Relaxed structures from a DFT study of N on O's site in a stack of amorphous HfO2 between Ru(0001) electrodes

They can include metastable forms and reference structures, such as a clean host or a free molecule. Learned potentials proposed many of the starting structures, and made any amorphous part.

A periodic cell (Hf43NO85Ru75), relaxed in HSE06:
204
Lattice="9.7515 0 0 0.3751 9.7442 0 0.8912 0.2495 27.3937" pbc="T T T"
Ru 4.959 1.623 0.018
Ru 2.954 3.468 0.037
Ru 9.44 0.326 0.089
Ru 2.292 0.937 0.104
Ru 7.538 2.282 0.094
Ru 5.742 4.152 0.071
Ru 8.277 4.789 0.115
Ru 9.046 7.38 0.063
Ru 1.922 8.129 0.051
Ru 0.381 2.828 0.165
Ru 2.682 5.065 2.006
Ru 5.291 5.726 2.029
Ru 0.806 6.983 2.048
Ru 3.438 7.636 2.032
Ru 6.061 8.294 2.026
Ru 3.804 0.479 2.071
Ru 6.432 1.135 2.052
Ru 4.543 3.098 2.052
Ru 9.804 4.399 2.142
Ru 7.916 6.332 2.063
Ru 8.66 8.923 2.075
Ru 1.564 9.584 2.086
Ru 9.046 1.786 2.152
Ru 1.919 2.439 2.153
Ru 7.188 3.719 2.177
Ru 9.416 0.254 4.195
Ru 2.314 0.925 4.191
Ru 4.957 1.558 4.172
Ru 7.55 2.19 4.22
Ru 0.431 2.878 4.21
Ru 3.039 3.578 4.178
Ru 5.651 4.228 4.162
Ru 8.315 4.842 4.213
Ru 1.22 5.509 4.177
Ru 3.812 6.117 4.192
Ru 6.422 6.786 4.191
Ru 9.068 7.437 4.207
Ru 1.927 8.069 4.211
Ru 4.56 8.729 4.193
Ru 7.169 9.372 4.189
Ru 3.772 0.472 6.321
Ru 6.429 1.121 6.326
Ru 9.07 1.775 6.35
Ru 1.924 2.43 6.257
Ru 4.549 3.126 6.277
Ru 7.133 3.737 6.282
Ru 9.819 4.4 6.32
Ru 5.311 5.69 6.347
Ru 7.925 6.332 6.3
Ru 0.795 6.997 6.346
Ru 3.436 7.639 6.31
Ru 6.032 8.288 6.34
Ru 1.541 9.597 6.342
Ru 2.681 5.049 6.357
Ru 8.66 8.947 6.364
Ru 4.956 1.622 8.298
Ru 7.486 2.257 8.29
Ru 3.104 3.537 8.3
Ru 5.643 4.137 8.315
Ru 8.315 4.707 8.318
Ru 1.963 8.113 8.332
Ru 9.416 0.203 8.446
Ru 2.339 0.825 8.404
Ru 10.12 2.908 8.383
Ru 1.202 5.509 8.42
Ru 6.508 6.796 8.403
Ru 8.987 7.395 8.369
Ru 4.489 8.774 8.376
Ru 7.096 9.419 8.397
Ru 3.8 6.086 8.461
O 1.956 2.431 9.599
O 8.876 3.586 10.09
O 7.694 7.093 10.234
O 6.508 0.272 10.5
O 1.296 5.312 10.575
O 9.243 0.228 10.729
O 3.76 5.901 10.73
Hf 2.172 7.295 10.896
Hf 8.962 5.549 10.969
Hf 2.828 3.81 11.069
Hf 5.735 6.253 11.077
Hf 4.546 0.219 11.221
Hf 9.438 2.084 11.388
O 4.121 2.184 11.506
Hf 8.154 8.729 11.492
O 7.073 4.859 11.564
O 9.958 7.394 11.619
O 3.073 9.015 11.667
O 5.898 8.128 11.832
O 1.282 2.988 12.066
O 3.456 4.231 12.912
O 9.313 4.857 12.895
O 8.017 6.961 13.019
O 5.397 5.997 13.144
O 2.267 6.988 13.079
O 4.507 0.358 13.295
N 9.005 1.908 13.314
O 7.675 9.383 13.394
Hf 4.359 2.478 13.718
O 6.209 3.127 13.672
Hf 7.295 4.747 13.692
Hf 10.07 6.661 13.747
Hf 2.855 9.291 13.765
O 2.278 1.568 13.886
Hf 6.262 7.864 13.923
Hf 0.818 2.941 14.237
Hf 3.589 5.856 14.273
O 10.499 8.754 14.369
O 4.288 7.92 14.507
O 1.498 5.021 14.553
Hf 8.414 0.635 14.792
O 6.843 6.191 15.144
O 8.62 3.985 15.271
O 4.246 4.239 15.268
O 4.408 1.637 15.679
O 9.596 6.642 15.783
O 9.921 1.572 15.925
O 6.439 8.646 15.864
O 2.74 9.459 15.852
O 2.624 6.769 16.121
O 7.336 1.567 16.223
O 1.959 3.149 16.246
Hf 1.154 8.348 16.522
O 8.88 8.93 16.503
Hf 4.704 9.51 16.482
Hf 1.365 5.135 16.634
Hf 7.616 7.098 16.775
Hf 4.051 3.199 16.951
Hf 7.975 3.4 17.052
O 5.965 3.61 17.71
O 5.379 6.522 17.696
Hf 1.034 1.958 17.76
O 3.104 4.819 17.815
O 9.959 3.959 17.912
O 7.893 5.39 17.889
Hf 7.519 0.306 17.96
O 5.541 0.676 17.994
O 1.069 6.701 18.051
O 3.913 8.787 18.146
O 3.057 1.827 18.248
O 1.105 9.648 18.169
Hf 3.388 6.822 18.375
O 8.566 1.994 18.483
O 7.514 8.138 18.531
Hf 6.054 5.214 19.029
Hf 4.366 0.788 19.665
Hf 9.625 5.528 19.677
O 2.484 7.597 20.049
O 4.323 6.034 20.062
O 8.665 9.78 20.081
Hf 1.072 9.037 20.218
O 1.574 4.848 20.309
O 7.387 6.165 20.265
O 8.533 3.97 20.413
O 9.553 7.448 20.432
O 5.57 8.755 20.433
O 10.43 1.57 20.483
O 6.171 1.453 20.65
O 5.702 4.083 20.695
Hf 7.509 8.137 20.712
Hf 8.386 2.019 20.842
O 3.241 9.745 20.814
O 3.635 2.486 20.905
Hf 3.208 4.567 21.343
Hf 4.053 7.775 21.413
Hf 7.083 5.05 22.02
Hf 2.055 1.446 22.103
Hf 5.355 2.444 22.242
O 5.914 6.854 22.223
O 1.261 9.278 22.246
O 7.343 3.043 22.491
O 2.962 6.256 22.461
O 8.908 5.704 22.572
O 2.031 3.448 22.736
O 8.884 1.289 22.787
O 7.757 8.573 22.77
O 4.015 1.161 23.031
O 4.765 4.244 22.966
O 4.094 8.34 23.407
Hf 9.468 9.122 23.6
O 6.953 5.34 24.137
O 1.752 1.289 24.189
O 10.381 7.422 24.192
Hf 6.183 7.46 24.178
Hf 8.012 2.228 24.407
Hf 2.659 6.909 24.351
O 6.011 2.374 24.463
O 9.381 3.679 24.532
Hf 9.132 5.796 24.509
Hf 3.565 0.238 24.782
Hf 1.665 3.261 24.761
Hf 5.342 4.289 24.974
O 1.618 5.338 25.125
O 4.605 6.302 25.103
O 8.479 0.422 25.224
O 7.914 7.345 25.272
O 5.683 9.085 25.314
O 3.57 3.497 25.369
O 2.655 8.587 25.453
Ru 4.682 6.346 27.321
Ru 7.414 7.02 27.341
Ru 1.987 5.65 27.357
Ru 5.473 9.012 27.38
Ru 8.135 9.684 27.366

A periodic cell (Hf43NO85Ru75), relaxed in HSE06:
204
Lattice="9.7515 0 0 0.3751 9.7442 0 0.8912 0.2495 27.3937" pbc="T T T"
Ru 4.954 1.621 0.013
Ru 2.947 3.461 0.047
Ru 9.432 0.318 0.086
Ru 2.271 0.935 0.103
Ru 7.525 2.274 0.094
Ru 5.737 4.147 0.075
Ru 8.267 4.786 0.116
Ru 9.038 7.372 0.057
Ru 1.915 8.122 0.055
Ru 0.376 2.819 0.167
Ru 6.417 1.129 2.049
Ru 2.673 5.057 2.007
Ru 5.283 5.718 2.032
Ru 0.796 6.974 2.047
Ru 3.43 7.628 2.032
Ru 6.049 8.288 2.026
Ru 3.796 0.473 2.066
Ru 9.037 1.778 2.148
Ru 4.534 3.091 2.053
Ru 9.794 4.393 2.143
Ru 7.905 6.326 2.061
Ru 8.65 8.918 2.072
Ru 1.552 9.577 2.081
Ru 1.908 2.433 2.158
Ru 7.176 3.71 2.178
Ru 9.404 0.246 4.196
Ru 2.31 0.906 4.187
Ru 4.941 1.552 4.175
Ru 7.538 2.18 4.216
Ru 0.412 2.869 4.205
Ru 3.033 3.573 4.182
Ru 5.637 4.218 4.161
Ru 8.3 4.837 4.207
Ru 1.214 5.499 4.175
Ru 3.802 6.105 4.19
Ru 6.413 6.776 4.188
Ru 9.056 7.428 4.199
Ru 1.915 8.061 4.205
Ru 4.55 8.726 4.189
Ru 7.156 9.363 4.185
Ru 1.909 2.411 6.244
Ru 3.765 0.459 6.318
Ru 6.414 1.112 6.327
Ru 9.049 1.768 6.33
Ru 4.534 3.116 6.287
Ru 7.118 3.724 6.282
Ru 9.798 4.4 6.301
Ru 5.304 5.685 6.346
Ru 7.914 6.318 6.297
Ru 0.785 6.989 6.329
Ru 3.423 7.628 6.301
Ru 6.017 8.277 6.335
Ru 1.533 9.582 6.328
Ru 2.673 5.035 6.354
Ru 8.643 8.938 6.352
Ru 4.957 1.636 8.31
Ru 7.454 2.245 8.296
Ru 0.395 2.904 8.333
Ru 3.047 3.479 8.297
Ru 5.643 4.128 8.314
Ru 8.301 4.687 8.315
Ru 1.946 8.102 8.315
Ru 9.409 0.191 8.429
Ru 2.306 0.839 8.386
Ru 1.198 5.499 8.396
Ru 3.796 6.09 8.445
Ru 6.509 6.795 8.403
Ru 8.982 7.398 8.359
Ru 4.47 8.739 8.38
Ru 7.081 9.409 8.385
O 1.859 2.38 9.728
O 8.896 3.571 10.104
O 7.709 7.133 10.239
O 6.49 0.243 10.46
O 1.296 5.319 10.513
O 9.248 0.204 10.644
O 3.782 5.913 10.678
Hf 8.965 5.552 10.932
Hf 2.162 7.297 10.899
Hf 2.912 3.871 11.041
Hf 5.745 6.314 11.052
Hf 4.525 0.19 11.182
Hf 9.78 2.074 11.164
O 4.122 2.154 11.47
O 7.059 4.9 11.543
Hf 8.177 8.789 11.537
O 9.949 7.396 11.593
O 3.021 9.015 11.718
O 5.895 8.161 11.839
O 1.405 3.182 12.127
O 3.667 4.218 12.85
O 9.217 4.92 12.908
O 2.283 6.696 12.902
N 9.18 1.921 13.067
O 5.458 6.013 13.13
O 8.015 7.124 13.059
O 4.557 0.353 13.277
O 7.606 9.596 13.402
O 6.382 2.883 13.627
Hf 4.357 2.445 13.675
Hf 7.246 4.858 13.652
Hf 10.12 6.631 13.722
Hf 2.876 9.303 13.82
O 2.374 1.601 13.868
Hf 6.245 7.986 13.943
Hf 0.883 2.908 14.182
Hf 3.626 5.838 14.224
O 4.221 7.856 14.323
O 1.006 8.53 14.33
Hf 7.747 1.545 14.398
O 1.542 4.933 14.521
O 6.866 6.271 15.124
O 8.31 3.799 15.159
O 4.393 4.226 15.213
O 4.5 1.68 15.628
O 9.705 6.513 15.736
O 9.779 1.714 15.826
O 6.223 8.678 15.916
O 2.734 9.514 15.926
O 2.708 6.739 16.113
O 2.054 3.123 16.192
O 7.259 1.617 16.364
Hf 1.047 8.291 16.442
Hf 1.446 5.127 16.597
O 8.789 8.735 16.581
Hf 4.651 9.683 16.672
Hf 4.12 3.223 16.93
Hf 7.381 7.124 16.878
Hf 7.989 3.415 17.118
Hf 1.029 1.909 17.565
O 5.436 6.516 17.706
O 5.989 3.626 17.785
O 9.984 3.952 17.806
O 3.176 4.799 17.815
Hf 7.613 0.291 17.944
O 7.907 5.417 17.926
O 1.123 6.68 18.026
O 5.605 0.721 18.1
O 3.143 1.711 18.107
O 1.039 9.645 18.118
O 3.968 8.767 18.286
Hf 3.359 6.837 18.378
O 8.636 1.997 18.497
O 7.379 8.203 18.62
Hf 6.048 5.208 19.1
Hf 9.632 5.546 19.637
Hf 4.399 0.792 19.728
O 4.312 6.045 20.056
O 2.451 7.581 20.06
O 8.691 9.791 20.106
Hf 1.07 9.061 20.211
O 1.569 4.838 20.285
O 7.384 6.185 20.301
O 8.525 3.989 20.4
O 9.55 7.45 20.388
O 10.417 1.56 20.566
O 5.565 8.797 20.561
O 6.205 1.472 20.713
Hf 7.508 8.169 20.715
O 5.684 4.103 20.763
O 3.209 9.74 20.818
Hf 8.394 2.031 20.862
O 3.636 2.482 20.902
Hf 3.186 4.56 21.354
Hf 4.022 7.77 21.422
Hf 2.048 1.431 22.117
Hf 7.121 5.073 22.053
Hf 5.362 2.463 22.279
O 5.873 6.814 22.258
O 1.235 9.243 22.261
O 7.356 3.074 22.522
O 2.929 6.252 22.468
O 8.931 5.719 22.621
O 2.007 3.439 22.734
O 8.845 1.273 22.817
O 7.741 8.543 22.805
O 4.019 1.157 23.033
O 4.691 4.227 23.013
O 4.07 8.339 23.417
Hf 9.452 9.111 23.618
O 1.744 1.279 24.196
O 6.942 5.331 24.162
Hf 6.174 7.457 24.18
O 10.365 7.43 24.276
Hf 8.001 2.224 24.431
Hf 2.644 6.916 24.358
O 6.001 2.375 24.475
O 9.375 3.672 24.561
Hf 9.125 5.792 24.562
Hf 3.567 0.241 24.783
Hf 1.658 3.255 24.757
Hf 5.311 4.293 24.981
O 1.632 5.323 25.131
O 4.585 6.3 25.117
O 8.472 0.415 25.253
O 7.89 7.336 25.299
O 5.678 9.086 25.317
O 3.56 3.444 25.394
O 2.66 8.592 25.466
Ru 4.674 6.343 27.325
Ru 7.4 7.014 27.348
Ru 1.977 5.638 27.355
Ru 5.464 9.006 27.38
Ru 8.125 9.679 27.366

A periodic cell (Hf43NO85Ru75), relaxed in HSE06:
204
Lattice="9.7515 0 0 0.3751 9.7442 0 0.8912 0.2495 27.3937" pbc="T T T"
Ru 4.959 1.63 0.018
Ru 2.954 3.473 0.04
Ru 9.444 0.331 0.091
Ru 2.29 0.942 0.101
Ru 7.536 2.289 0.094
Ru 5.74 4.155 0.072
Ru 8.279 4.792 0.121
Ru 9.047 7.39 0.067
Ru 1.922 8.133 0.055
Ru 0.38 2.837 0.172
Ru 2.682 5.074 2.011
Ru 5.291 5.733 2.031
Ru 3.44 7.644 2.035
Ru 6.061 8.302 2.028
Ru 3.804 0.484 2.071
Ru 6.43 1.147 2.052
Ru 4.543 3.107 2.055
Ru 9.804 4.408 2.149
Ru 7.914 6.343 2.066
Ru 0.806 6.99 2.051
Ru 8.66 8.934 2.078
Ru 1.564 9.59 2.09
Ru 9.043 1.793 2.153
Ru 1.921 2.445 2.157
Ru 7.187 3.729 2.186
Ru 9.413 0.266 4.2
Ru 2.319 0.927 4.193
Ru 4.953 1.568 4.184
Ru 7.551 2.198 4.228
Ru 0.422 2.887 4.216
Ru 3.043 3.592 4.179
Ru 5.64 4.238 4.167
Ru 8.317 4.858 4.217
Ru 1.224 5.518 4.18
Ru 3.811 6.124 4.199
Ru 6.417 6.798 4.193
Ru 9.07 7.452 4.209
Ru 1.924 8.081 4.22
Ru 4.561 8.744 4.202
Ru 7.167 9.386 4.196
Ru 1.923 2.434 6.236
Ru 3.777 0.482 6.331
Ru 6.423 1.145 6.341
Ru 4.536 3.137 6.295
Ru 7.12 3.753 6.281
Ru 9.831 4.406 6.318
Ru 7.914 6.366 6.282
Ru 0.789 7.008 6.35
Ru 3.429 7.651 6.315
Ru 1.542 9.615 6.337
Ru 9.074 1.796 6.361
Ru 2.676 5.049 6.377
Ru 5.31 5.712 6.356
Ru 6.019 8.299 6.355
Ru 8.656 8.967 6.368
Ru 4.963 1.671 8.316
Ru 7.495 2.31 8.317
Ru 3.045 3.49 8.326
Ru 5.63 4.146 8.322
Ru 8.304 4.729 8.269
Ru 1.936 8.129 8.335
Ru 9.416 0.219 8.444
Ru 2.311 0.886 8.389
Ru 10.095 2.934 8.444
Ru 1.208 5.529 8.414
Ru 6.51 6.827 8.416
Ru 8.986 7.422 8.379
Ru 4.473 8.758 8.414
Ru 7.084 9.431 8.391
Ru 3.798 6.119 8.468
O 1.867 2.35 9.785
O 8.852 3.661 9.921
O 7.712 7.098 10.268
O 6.474 0.277 10.485
O 9.231 0.25 10.628
O 1.286 5.391 10.566
O 3.721 5.978 10.733
Hf 2.098 7.344 10.884
Hf 8.928 5.44 10.956
Hf 5.71 6.29 11.044
Hf 4.569 0.232 11.123
Hf 2.809 3.923 11.067
O 4.047 2.166 11.489
Hf 8.184 8.801 11.469
O 7.026 4.88 11.565
Hf 0.866 1.31 11.678
O 9.935 7.398 11.659
O 2.555 9.345 11.71
O 5.794 8.141 11.822
O 1.259 3.23 12.117
O 3.551 4.259 12.874
O 9.243 4.873 12.932
O 5.397 6.035 13.143
O 8.008 7.018 13.104
O 2.351 7.086 13.078
O 4.426 0.284 13.222
N 9.34 1.547 13.232
O 7.621 9.436 13.356
O 6.213 3.075 13.634
O 2.207 1.53 13.686
Hf 4.357 2.451 13.661
Hf 7.24 4.75 13.665
Hf 10.064 6.666 13.739
Hf 2.877 9.212 13.831
Hf 6.273 7.883 13.913
Hf 0.718 2.975 14.221
Hf 3.616 5.845 14.281
O 10.479 8.682 14.425
O 1.53 5.054 14.503
O 4.322 7.918 14.63
Hf 8.473 0.543 14.759
O 8.63 3.859 15.185
O 4.262 4.206 15.236
O 6.808 6.132 15.163
O 4.365 1.576 15.611
O 9.581 6.565 15.79
O 6.473 8.621 15.869
O 2.693 9.488 15.855
O 9.87 1.582 15.971
O 2.625 6.741 16.125
O 7.33 1.499 16.192
O 1.958 3.117 16.165
O 8.9 8.878 16.498
Hf 4.698 9.447 16.471
Hf 1.375 5.097 16.603
Hf 1.158 8.296 16.564
Hf 7.62 7.037 16.761
Hf 4.055 3.143 16.904
Hf 7.98 3.31 17.003
Hf 1.037 1.924 17.741
O 5.964 3.549 17.67
O 5.375 6.465 17.709
O 3.101 4.756 17.778
Hf 7.507 0.258 17.93
O 9.964 3.906 17.871
O 7.897 5.317 17.872
O 5.518 0.618 17.979
O 1.068 6.648 18.047
O 3.859 8.709 18.092
O 3.063 1.79 18.216
O 1.093 9.619 18.183
Hf 3.393 6.749 18.382
O 8.524 1.959 18.485
O 7.519 8.088 18.515
Hf 6.062 5.14 19.018
Hf 9.603 5.495 19.641
Hf 4.362 0.767 19.668
O 2.49 7.559 20.047
O 4.316 5.952 20.071
O 8.653 9.74 20.078
O 7.394 6.118 20.245
Hf 1.067 8.996 20.223
O 1.557 4.82 20.279
O 8.569 3.931 20.43
O 9.548 7.407 20.419
O 5.553 8.705 20.392
O 10.42 1.531 20.486
O 6.143 1.398 20.653
O 5.773 4.013 20.678
Hf 7.497 8.097 20.693
Hf 8.383 1.982 20.835
O 3.24 9.717 20.811
O 3.623 2.472 20.895
Hf 3.147 4.536 21.357
Hf 4.055 7.732 21.408
Hf 7.1 5.016 22.013
Hf 2.043 1.411 22.108
Hf 5.347 2.427 22.234
O 5.92 6.823 22.2
O 1.255 9.242 22.249
O 7.341 3.005 22.493
O 2.938 6.234 22.465
O 8.912 5.684 22.586
O 1.997 3.416 22.736
O 8.885 1.259 22.788
O 7.742 8.545 22.756
O 4.755 4.226 22.946
O 4.003 1.145 23.025
O 4.102 8.314 23.397
Hf 9.448 9.092 23.597
O 6.943 5.317 24.129
O 1.749 1.264 24.194
Hf 6.179 7.438 24.162
O 10.373 7.408 24.215
Hf 8 2.199 24.405
Hf 2.651 6.892 24.357
O 5.998 2.356 24.463
O 9.367 3.652 24.547
Hf 9.126 5.775 24.522
Hf 1.651 3.232 24.775
Hf 3.948 9.965 24.78
Hf 5.331 4.273 24.964
O 1.609 5.316 25.122
O 4.601 6.286 25.101
O 8.455 0.392 25.218
O 7.901 7.326 25.266
O 5.684 9.061 25.311
O 3.558 3.488 25.366
O 2.666 8.573 25.453
Ru 4.683 6.352 27.325
Ru 7.412 7.027 27.344
Ru 1.983 5.65 27.358
Ru 5.476 9.011 27.38
Ru 8.137 9.691 27.368

A periodic cell (Hf43O86Ru75), relaxed in HSE06:
204
Lattice="9.7515 0 0 0.3751 9.7442 0 0.8912 0.2495 27.3937" pbc="T T T"
Ru 4.968 1.604 0.011
Ru 2.965 3.442 0.046
Ru 9.45 0.3 0.088
Ru 2.293 0.922 0.104
Ru 7.541 2.252 0.09
Ru 5.747 4.128 0.065
Ru 8.286 4.771 0.114
Ru 9.055 7.351 0.063
Ru 1.925 8.104 0.058
Ru 0.387 2.8 0.169
Ru 6.43 1.117 2.05
Ru 2.691 5.037 2.01
Ru 5.303 5.696 2.029
Ru 3.447 7.609 2.031
Ru 6.066 8.267 2.027
Ru 3.818 0.453 2.067
Ru 9.05 1.757 2.149
Ru 4.554 3.07 2.052
Ru 9.814 4.377 2.145
Ru 7.922 6.309 2.062
Ru 0.814 6.953 2.052
Ru 8.671 8.899 2.077
Ru 1.571 9.558 2.083
Ru 1.93 2.411 2.169
Ru 7.196 3.689 2.172
Ru 9.422 0.228 4.202
Ru 2.342 0.863 4.188
Ru 4.949 1.533 4.183
Ru 7.554 2.167 4.214
Ru 0.418 2.852 4.2
Ru 3.07 3.558 4.185
Ru 5.662 4.193 4.16
Ru 8.315 4.819 4.207
Ru 1.235 5.472 4.185
Ru 3.821 6.082 4.191
Ru 6.433 6.753 4.188
Ru 9.074 7.403 4.203
Ru 1.931 8.043 4.209
Ru 4.573 8.707 4.191
Ru 7.176 9.339 4.182
Ru 1.945 2.387 6.215
Ru 3.797 0.43 6.329
Ru 6.437 1.097 6.33
Ru 9.057 1.743 6.305
Ru 4.566 3.094 6.301
Ru 7.146 3.708 6.295
Ru 9.812 4.387 6.299
Ru 5.329 5.668 6.35
Ru 7.942 6.292 6.3
Ru 0.809 6.967 6.337
Ru 3.448 7.607 6.306
Ru 6.039 8.256 6.339
Ru 1.546 9.552 6.319
Ru 2.7 5.019 6.353
Ru 8.67 8.915 6.354
Ru 0.52 2.853 8.229
Ru 4.99 1.632 8.321
Ru 7.46 2.225 8.309
Ru 3.054 3.428 8.302
Ru 5.683 4.108 8.326
Ru 1.958 8.085 8.319
Ru 9.437 0.183 8.45
Ru 2.304 0.874 8.354
Ru 8.345 4.64 8.35
Ru 1.213 5.467 8.4
Ru 6.528 6.787 8.409
Ru 9.022 7.382 8.368
Ru 4.519 8.676 8.397
Ru 7.104 9.402 8.384
Ru 3.826 6.089 8.456
O 1.844 2.392 9.832
O 8.799 3.604 10.224
O 7.714 7.15 10.249
O 6.503 0.277 10.449
O 1.296 5.337 10.54
O 9.251 0.261 10.736
O 3.771 5.927 10.704
Hf 8.943 5.562 10.937
Hf 2.159 7.316 10.89
Hf 9.846 2.139 11.043
Hf 5.725 6.382 11.047
Hf 2.918 3.905 11.061
Hf 4.534 0.217 11.154
O 4.128 2.181 11.497
Hf 8.179 8.81 11.532
O 7.011 4.974 11.582
O 9.955 7.411 11.615
O 3.038 9.041 11.708
O 5.923 8.219 11.848
O 1.371 3.253 12.15
O 3.654 4.236 12.89
O 9.175 4.961 12.942
O 9.223 2.002 13.043
O 2.328 6.822 12.971
O 5.419 6.112 13.148
O 8.013 7.197 13.104
O 4.592 0.352 13.276
O 7.678 9.689 13.4
O 6.409 2.903 13.618
Hf 4.389 2.441 13.664
Hf 7.212 4.919 13.671
Hf 10.118 6.666 13.723
O 2.368 1.581 13.804
Hf 2.858 9.267 13.798
Hf 6.262 8.078 13.951
Hf 0.972 2.946 14.181
Hf 3.651 5.877 14.269
O 0.967 8.57 14.347
Hf 7.812 1.617 14.436
O 1.555 4.968 14.514
O 4.246 7.944 14.479
O 6.832 6.312 15.137
O 8.273 3.803 15.158
O 4.421 4.253 15.235
O 4.459 1.676 15.615
O 9.746 1.709 15.676
O 9.688 6.523 15.732
O 6.288 8.738 15.935
O 2.657 9.596 15.928
O 2.041 3.11 16.109
O 2.677 6.772 16.135
O 7.224 1.63 16.332
Hf 1.034 8.298 16.455
Hf 1.42 5.13 16.599
O 8.79 8.74 16.634
Hf 4.609 9.639 16.611
Hf 4.12 3.211 16.93
Hf 7.375 7.13 16.888
Hf 7.974 3.433 17.132
Hf 1.022 1.86 17.474
O 9.977 3.899 17.742
O 5.416 6.51 17.697
O 5.976 3.626 17.793
O 3.142 4.789 17.783
Hf 7.524 0.294 17.936
O 7.907 5.423 17.928
O 1.084 6.645 18.044
O 5.521 0.751 18.053
O 3.071 1.75 18.104
O 1.064 9.64 18.119
O 3.931 8.759 18.241
O 8.641 1.956 18.422
Hf 3.338 6.828 18.382
O 7.314 8.21 18.626
Hf 6.034 5.212 19.108
Hf 4.353 0.797 19.714
Hf 9.609 5.565 19.671
O 4.291 6.039 20.051
O 2.427 7.586 20.053
O 8.655 9.798 20.08
Hf 1.046 9.076 20.215
O 8.489 3.966 20.334
O 1.545 4.838 20.292
O 7.364 6.188 20.308
O 9.518 7.468 20.399
O 5.521 8.801 20.548
O 10.381 1.558 20.592
O 6.17 1.464 20.686
O 5.669 4.093 20.746
Hf 7.469 8.177 20.72
O 3.173 9.744 20.806
Hf 8.375 2.026 20.862
O 3.616 2.476 20.9
Hf 3.157 4.547 21.368
Hf 3.991 7.769 21.428
Hf 2.029 1.428 22.13
Hf 7.072 5.068 22.057
Hf 5.347 2.45 22.273
O 5.847 6.824 22.253
O 1.217 9.242 22.264
O 7.343 3.067 22.504
O 2.914 6.243 22.469
O 8.907 5.687 22.583
O 2.004 3.434 22.745
O 8.804 1.248 22.812
O 7.716 8.538 22.798
O 4.002 1.151 23.036
O 4.711 4.23 22.996
O 4.037 8.339 23.415
Hf 9.431 9.093 23.621
O 1.727 1.272 24.201
O 6.937 5.331 24.154
O 10.36 7.401 24.232
Hf 6.168 7.455 24.185
Hf 7.991 2.211 24.432
Hf 2.637 6.906 24.366
O 5.995 2.367 24.462
O 9.366 3.661 24.535
Hf 9.117 5.775 24.534
Hf 3.547 0.234 24.791
Hf 1.644 3.243 24.791
Hf 5.311 4.285 24.988
O 1.624 5.312 25.132
O 4.584 6.292 25.111
O 8.464 0.4 25.25
O 7.898 7.332 25.276
O 5.667 9.079 25.309
O 3.562 3.434 25.385
O 2.635 8.584 25.469
Ru 4.691 6.329 27.326
Ru 7.415 6.999 27.341
Ru 1.99 5.626 27.352
Ru 5.477 8.984 27.378
Ru 8.143 9.664 27.366
